Calculated properties

## OsSr2H6 (space group Fm-3m)
DFT (r2SCAN) results
volumetric mass density: 5.58 g/cm3
formation energy ΔE_cp relative to the most competing phases: -191 meV per atom
E_coh per atom: 3.55 eV per atom

## ThNi2B2 (space group C2/c), no spin
DFT (r2SCAN) results
volumetric mass density: 9.59 g/cm3
E_coh per atom: 6.05 eV per atom
total density of states (TDOS) at E_F: 0.516 per eV per atom

## SnPbO4 (space group I-4m2)
DFT (r2SCAN) results
volumetric mass density: 7.32 g/cm3
E_coh per atom: 4.23 eV per atom

## Mn6Li5O12 (space group P1)
hybrid DFT (HSE06) results
volumetric mass density: 4.21 g/cm3
formation energy ΔE_cp relative to the most competing phases: 24 meV per atom

## Sc3AlO6 (space group Ia-3)
DFT (r2SCAN) results
volumetric mass density: 3.87 g/cm3
formation energy ΔE_cp relative to the most competing phases: 62 meV per atom
E_coh per atom: 6.93 eV per atom

## B1 HfC
DFT (r2SCAN) results
volumetric mass density: 12.66 g/cm3
formation energy ΔE_cp relative to the most competing phases: -79 meV per atom
E_coh per atom: 8.07 eV per atom
total density of states (TDOS) at E_F: 0.12 per eV per atom
measured: density 12.67 g/cm³ (fcc), cohesive energy 8.505 eV per atom (NaCl type)

## Ti5Te4 (space group I4/m)
vdW-DF-cx results
volumetric mass density: 6.64 g/cm3
formation energy ΔE_cp relative to the most competing phases: -71 meV per atom
total density of states (TDOS) at E_F: 0.72 per eV per atom

## Cu6SrAs4 (space group P-6m2)
optB86b-vdW results
volumetric mass density: 7.21 g/cm3
formation energy ΔE_cp relative to the most competing phases: 108 meV per atom
total density of states (TDOS) at E_F: 0.45 per eV per atom

## TlGaSe2 (space group I4/mcm)
r²SCAN+rVV10 results
volumetric mass density: 6.92 g/cm3
formation energy ΔE_cp relative to the most competing phases: -83 meV per atom
E_coh per atom: 3.36 eV per atom
measured: density 6.72 g/cm³ (TlSe type, high-pressure form II, directly measured density)

## CuAg2PO4 (space group P1)
DFT (r2SCAN) results
volumetric mass density: 6.10 g/cm3
formation energy ΔE_cp relative to the most competing phases: 67 meV per atom
E_coh per atom: 4.30 eV per atom

## Mg2B2O5 (space group P21/c)
DFT (r2SCAN) results
volumetric mass density: 2.91 g/cm3
formation energy ΔE_cp relative to the most competing phases: -15 meV per atom
E_coh per atom: 6.18 eV per atom
measured: density 2.91 g/cm³ (suanite, calculated from X-ray cell)

## TiBi2O5 (space group Cmc21)
DFT (r2SCAN) results
volumetric mass density: 7.30 g/cm3
formation energy ΔE_cp relative to the most competing phases: 13 meV per atom
E_coh per atom: 4.98 eV per atom

## Hf4Ca4O11 (space group Pm)
DFT (r2SCAN) results
volumetric mass density: 6.86 g/cm3
formation energy ΔE_cp relative to the most competing phases: 68 meV per atom
E_coh per atom: 6.89 eV per atom

## Tl2GeS3 (space group P-1)
r²SCAN+rVV10 results
volumetric mass density: 6.06 g/cm3
formation energy ΔE_cp relative to the most competing phases: -7 meV per atom
E_coh per atom: 3.50 eV per atom
measured: density 5.66 g/cm³ (triclinic, directly measured density)

## Na4CrO5 (space group I4)
r²SCAN+U results
volumetric mass density: 3.13 g/cm3
formation energy ΔE_cp relative to the most competing phases: 40 meV per atom

## PtFe8 (space group I4/mmm)
DFT (r2SCAN) results
volumetric mass density: 9.71 g/cm3
formation energy ΔE_cp relative to the most competing phases: 32 meV per atom
E_coh per atom: 4.86 eV per atom
total density of states (TDOS) at E_F: 0.53 per eV per atom